CH3CHCHC_ads on rhodium (111) by rev-vdW-DF2 -> d_min(C–Rh), adsorbate C to surface Rh 1.96 Å, longest carbon-carbon bond length in the adsorbate 1.51 Å, longest intra-adsorbate C-H bond length 1.11 Å